DFT results

- monolayer NbOCl2 in the NbOI2 structure, at +4% biaxial strain, uniform polarization reversal at fixed lattice, at the transition state: r²SCAN+rVV10 (remark: not checked against measurements) distance from 6-fold coordinated niobium to the nearest oxygen atom 1.77 angstrom, maximum Nb-O distance for Nb with 6 neighbors 2.25 angstrom, distance from 6-fold coordinated niobium to the nearest chlorine atom 2.45 angstrom, maximum Nb-Cl distance for Nb with 6 neighbors 2.55 angstrom
- gaseous Bi(NMe2)2, name: bis(dimethylamido)bismuth: B2GP-PLYP-D3(BJ)//ωB97X-D3(BJ) (remark: not checked against measurements) ionisation energy (vertical) 6.33 eV, adiabatic ionization energy 5.99 eV, vertical EA 0.83 eV, adiabatic electron affinity Eea 1.25 eV, anion vertical electron detachment energy (VEDE) 1.42 eV
- quartz (SiO2) in P3221, trigonal, F on the O site next to Al on the Si site, charge +1, spin 1/2, about C1 symmetry, nucleus: O with 1 Si at 1.63 Å and 1 Al at 1.70 Å, 2.62 Å from the atom with the most spin: r²SCAN on HSE06 geometries (remark: HSE06, which gave the structure, may spread the hole too far) ¹⁷O quadrupole coupling constant 5.11 MHz, N↑ − N↓ in the atom's Voronoi cell 0.276 electrons
- gaseous ZrHCl3⁺, doublet, rearranged, cation of: trichlorohydridozirconium: ωB97X-D3(BJ) R_Zr–H 3.158 angstrom, shortest d(Zr–Cl) 2.273 angstrom
- cubic NiAl in Pm-3m, cubic, Ag diffusing by the vacancy mechanism, on Al's site, paired with a vacancy of Al: DFT (r2SCAN) net atomic charge of Ag from Bader analysis, lowest-energy state -0.52 e, μ(Ag) in the lowest-energy state 0.0 Bohr magnetons, ground-state relaxation volume -3.1 Å3, closest Ag-Ni contact in the lowest-energy structure 2.59 angstrom, closest Ag-Al contact in the lowest-energy structure 2.72 angstrom
- clean W(110) surface, surface W atom (bonded to 10 W, and to O and Cl of the adsorbate; 0.1 Å above the adsorbate-free surface's top heavy atom) beside reacted MoOCl4 (split into Cl2Mo (on W), O (on W) and 2 × Cl (on W)), coverage 0.88 per nm²: r²SCAN on r²SCAN+rVV10 geometries (remark: other products may be lower) ground-state partial charge on W from Bader analysis 0.43 e, Bader charge on W in the core-hole state, including the charge of the hole -0.11 e
- D022 Al3Hf in I4/mmm, tetragonal, D022 structure: DFT-PBEsol (remark: not checked against measurements) ρ₀λ product along a (constant mean free path approximation) 14.8 ×10⁻¹⁶ Ω m², product of bulk resistivity and electron mean free path for current along c, with constant mean free path 16.0 ×10⁻¹⁶ Ω m², ρλ averaged over directions at constant λ 15.2 ×10⁻¹⁶ Ω m²
- (0001) surface of β-Si3N4 with 6.0 OH and 6.0 NH groups per square nanometre, reaction Ru(PhEt)(Et-chd) → RuC8H12(H)* + C8H10* (addition of the surface's N-H to its Et-chd ligand and its Ru, with what it took from the surface in brackets, in which further bonds part too; Ru(PhEt)(Et-chd) = (1-ethyl-1,4-cyclohexadiene)(ethylbenzene)ruthenium), 1.50 nm² cell, gas at 10 Pa: transition-state theory on optB88-vdW//r²SCAN+rVV10 (remark: r2SCAN+rVV10 missed its lab check on sticking probabilities; a by-product's leaving isn't counted; a higher saddle may lie on the way; a lower path may exist; a spin crossing wasn't calculated; other bonds change too; the path runs on past a lower product; the product can fall back, so it assumes a further step that takes 1 s; the slab has a lower form; with estimated vibrations) log10 of the net rate per site in s⁻¹ at 150 °C, ignoring competing reactions -26.2, log10 of the net rate per site in s⁻¹ at 250 °C, ignoring competing reactions -24.2, log10 of the net rate per site in s⁻¹ at 350 °C, ignoring competing reactions -22.8, log10 of the net rate per site in s⁻¹ at 450 °C, ignoring competing reactions -21.8
- am-InGaZnO4, Zn atom (bonded to 4 O; 2.83 Å from the defect) at an O vacancy (charge +2; the missing O was bonded to 2 In and 1 Zn; nearest metals In at 2.0 Å, In at 2.1 Å, Zn at 2.8 Å, Zn at 3.5 Å and Ga at 3.6 Å): HSE06 on r²SCAN geometries (remark: such values missed their lab check; a learned potential made the glass; includes a lasting rearrangement of the glass) ⁶⁷Zn quadrupole coupling C_Q (eQV_zz/h) 15.2 MHz
- gas-phase reaction TeH(NHtBu) → Te + tBuNH2: ωB97M(2)//PBE0-D3(BJ) (remark: not checked against measurements; the products need a change of spin) one-step activation enthalpy at 298 K 141.6 kJ mol⁻¹
- antipolar o-Hf0.5Zr0.5O2 (Pbca) with 6.25% Sb cation substitution compensated by 1.56% vacancies on the O sublattice, stress-free, one quasi-random Hf15Zr15Sb2O63 cell: r²SCAN+rVV10 CN_eff(Sb) 5.3, d_mean(Sb), bond length 2.197 angstrom, CN_eff(Hf) 6.8, d_mean(Hf), bond length 2.134 angstrom, CN_eff(Zr) 6.7, d_mean(Zr), bond length 2.147 angstrom
- amorphous In-Ga-Zn oxide (In:Ga:Zn = 1:3:6), O atom (bonded to 1 Ga and 2 Zn; 3.89 Å from the defect) at interstitial H (charge +1; as a hydroxyl; nearest metals Zn at 2.4 Å, Ga at 2.5 Å, Zn at 2.6 Å, Zn at 2.8 Å and Zn at 2.9 Å): HSE06 on r²SCAN geometries (remark: such values missed their lab check; a learned potential made the glass) ¹⁷O quadrupole coupling constant (C_Q) 5.20 MHz
- bare Ru(0001), reaction [C6H15O3Si]* + Ru(EtCp)(dmpd) → dmpd* + [C6H15O3Si]Ru(EtCp)* (Ru(EtCp)(dmpd) = (2,4-dimethylpentadienyl)(ethylcyclopentadienyl)ruthenium) at a full inhibitor layer of trimethoxy(propyl)silane (bound by Si(nPr)(OMe)3 → SiC6H15O3* + ½ H2; 1.9 per nm²), 1.57 nm² cell: optB88-vdW//r²SCAN+rVV10 (remark: not checked against measurements; from a constrained structure, not a true saddle) energy of the transition state with respect to the separated reactants 3.27 eV, ΔE‡ (from the adsorbed state) 4.19 eV
- amorphous mixed oxide of indium, gallium and zinc in the atomic proportions 2:1:2, O atom (neighbours Zn at 1.89 Å (which has 4 O), Zn at 2.00 Å (4 O), In at 2.06 Å (6 O), Zn at 2.22 Å (5 O)), defect-free, quenched sample 4, rearranged to a lower form, 1 eV broadening, energy scale calibrated to ZnO's measured peak: r²SCAN with a full core hole (remark: not checked against measurements; a learned potential made the glass) peak absorption cross section at the oxygen K edge (1st peak out of 2) 0.88 Mb, O K-edge XANES peak height (absolute cross section, 2nd of 2 peaks) 0.61 Mb
- hydroxyl-covered (0001) face of alpha-Al2O3 bearing 15.3 bridged OH groups per square nanometre, C atom (in C4H10AlO; bonded to H, O and 2 C) of the adsorbed product of the step O-H* + AlMe2(OiPr) → O-AlMe(OiPr)* + CH4, coverage 0.73 per nm²: r²SCAN+rVV10 (remark: the product may have lower forms) internuclear distance of the carbon-hydrogen bond 1.10 angstrom, internuclear distance of the carbon-oxygen bond 1.41 angstrom, length of the C–C bond 1.52 angstrom, z − z(top heavy atom of the adsorbate-free surface) 3.4 angstrom
- aqueous [Sn(NH3)5]²⁺ ion, roughly square pyramidal, singlet: B3LYP-D4/C-PCM with 12 explicit outer waters mean length of the Sn–ammine bonds 2.489 angstrom, H-bond count with outer waters (solute as donor) 7, number of hydrogen bonds donated to the solute by outer-shell water molecules 0.00
- an isolated pair of neutral V and Sb atoms, lowest electronic state found, relative to the separate atoms: scalar-relativistic PBE0 (remark: not checked against measurements) pair interaction energy at an interatomic distance of 2 Å 0.474 eV, pair interaction energy at an interatomic distance of 2.2 Å -1.255 eV, pair interaction energy at an interatomic distance of 2.4 Å -1.852 eV
- pristine m-HfO2(-111) after substitution of S for 1.5 O/nm², 1.31 nm² cell: HSE06//r²SCAN+rVV10 highest occupied state of the slab's upper half relative to the vacuum level -7.77 eV, LUMO level of the upper half of the slab relative to vacuum -2.48 eV
- gas-phase dissociative electron attachment e⁻ + ZnH(tBu) → Zn(tBu)⁻ + H: r²SCAN-D4//ωB97X-D3(BJ) (remark: not checked against measurements) 0 K thermochemical threshold energy 2.29 eV
- the reaction CH3N(C)CH2CNCH3* → CH3N(C)CH2CNCH2* + H* on Ni(111): harmonic transition-state theory on RPBE//rev-vdW-DF2 log₁₀ of the forward rate constant kf (s⁻¹) at 200 °C 0.1, log₁₀ of the forward rate constant kf (s⁻¹) at 300 °C 2.3, log₁₀ of the forward rate constant kf (s⁻¹) at 400 °C 3.9, log10 of the reverse rate constant in s⁻¹ at 300 °C, per site at unit coverages 7.0
- amorphous indium-gallium oxide (1:1 In:Ga), O atom (bonded to 4 In; 2.96 Å from the defect) at interstitial H (charge -1; as H on metal; nearest metals In at 1.8 Å, Ga at 2.3 Å, Ga at 2.9 Å, In at 3.0 Å and Ga at 3.2 Å): DFT (r2SCAN) (remark: such values missed their lab check; a learned potential made the glass; usually not the lowest form at this charge) ¹⁷O quadrupole coupling constant (C_Q) -3.58 MHz, quadrupolar asymmetry parameter ηQ 0.53
- wurtzite Al0.67Sc0.33N(0001) thin-film capacitor with its top and bottom Ta(110) electrodes shorted together, 8 cation planes thick, ordered alloy with zigzag chains of the rarer cation, bcc Ta strained to fit the film, single domain: RPBE on r²SCAN+rVV10 geometries (remark: the same calculation in HSE06 missed its lab check; the electrode is strained by up to 5.2%; an interface reacted) Schottky barrier for electrons ΦBn (P away from the contact) 0.76 eV, n-type SBH (polarization into the interface) 0.84 eV, φBp at the interface where P points from the electrode into the film 2.21 eV, φBp at the interface where P points from the film into the electrode 2.13 eV
- bimolecular gas-phase exchange SiH2Cl2 + AlCl3 → SiHCl3 + AlHCl2: ωB97M-V//ωB97X-D3(BJ) Eckart tunneling correction factor for the highest transition state at 100 °C 1, Eckart tunneling correction factor for the highest transition state at 200 °C 1, Eckart tunneling correction factor for the highest transition state at 300 °C 1, Eckart tunneling correction factor for the highest transition state at 400 °C 1
- one Au atom on a free-standing trigonal-prismatic (1H) NbS2 monolayer missing one S atom from its upper face, where it lands from below: rev-vdW-DF2 atoms-in-molecules (AIM) charge on Au -0.36 e, Hirshfeld magnetic moment of Au 0.00 Bohr magnetons, total magnetisation 0 Bohr magnetons, r_min(Au–Nb) 2.77 angstrom
- sublimation Zn2(C11H17)2(s) → Zn2(C11H17)2(g) (C11H17 has SMILES CCc1c(C)c(C)[c-](C)c1C), molecular crystal, space group P-1, 2 formula units per primitive cell: PBE0-D4//rev-vdW-DF2 (remark: the same calculation in rev-vdW-DF2 missed its lab check on differences between like compounds) sublimation energy at 0 K without ZPE 122.1 kJ mol⁻¹, approximate solid-to-gas enthalpy change at 298 K (static energy change − 2RT) 117.2 kJ mol⁻¹, D4 dispersion correction to the static sublimation energy 147.5 kJ mol⁻¹
- (01-12) InF3, reaction InH* + 2 F* → In vacancy + InHF2(g) at a top In atom (originally bonded to 6 F), 1.17 nm² cell: ωB97M-V//r²SCAN+rVV10 (remark: not checked against measurements; a state may be metastable) E_des(etch product) 3.59 eV
- gas-phase reaction [GaMe2(OiPr)]2 → 2 GaMe2(OiPr): a collision-limit estimate on PBE0-D3(BJ) (remark: not checked against measurements) log10 of the upper-bound first-order rate constant (s⁻¹) in the high-pressure limit at 200 °C 0.6, log10 of the upper-bound first-order rate constant (s⁻¹) in the high-pressure limit at 300 °C 4.2, log10 of the upper-bound first-order rate constant (s⁻¹) in the high-pressure limit at 400 °C 6.6
- zinc-blende AlAs in F-43m, cubic, Pd on the Al site, with the pure elements as reservoirs: hybrid DFT (HSE06) (remark: a hybrid suits this metal reservoir poorly; not checked against measurements) defect formation energy E^f for a mid-gap Fermi level 2.42 eV, defect charge state q (EF at midgap) -1 e, defect formation energy ΔHD,q (q = +1, EF = EV) 2.15 eV, defect formation energy ΔHD,q (q = 0, EF = EV) 2.65 eV, defect formation energy ΔHD,q (q = -1, EF = EV) 3.46 eV, defect formation energy ΔHD,q (q = -2, EF = EV) 5.17 eV
- diamond cubic Si in Fd-3m, Mg on Si's site, charge +1, spin 3/2, about Td symmetry: hybrid DFT (HSE06) spin population summed over all Mg atoms 0.34 electrons, spin population summed over all Si atoms 2.65 electrons
- rutile TiO2 with 2 Y for Ti and 1 O vacancy in 24 formula units, lowest arrangement found, stress-free, space group P1, the ideal rutile cell's axes a ≤ b, single domain at 0 K and fixed strain: DFT (LDA) (remark: the same calculation in r2SCAN+rVV10 missed its lab check; the rutile cell can't hold a distortion that may lower it; a very soft mode makes the permittivity uncertain along one axis; the cell is polar, so this may be a frozen ferroelectric's response; undoped rutile TiO2 comes out much too soft) lowest eigenvalue of ε(0) 74.6, middle eigenvalue of the static dielectric tensor 93.8, largest principal static dielectric constant 315
- 4H-SiC in P63mc, interstitial Ag, with the pure elements as reservoirs: rev-vdW-DF2 with HSE06 band edges (remark: a lower state may be missing; not checked against measurements) defect formation energy E^f for a mid-gap Fermi level 9.73 eV, defect charge state q (EF at midgap) 1 e
- NH2 adsorbate on molybdenum (110) with ethylbenzene preadsorbed at an areal density of 1.7 nm⁻², 1.75 nm² cell, PhEt: ethylbenzene: optB88-vdW//rev-vdW-DF2 (remark: the same calculation in rev-vdW-DF2 missed its lab check on clean surfaces; the search may have missed a lower arrangement of the layer; the clean surface's cell may differ in width) coverage-induced change in adsorption energy from the clean surface (positive if weaker) 0.11 eV